hybrid DFT (HSE06) predicts that HfTi3Si2 in P-3m1 (remark: doubtful: it includes the strain energy of another functional's geometry) has a formation energy of -0.63 eV/atom.
DFT (r2SCAN) gives PbGa2Te4 in Cccm a formation energy of -0.42 eV/atom.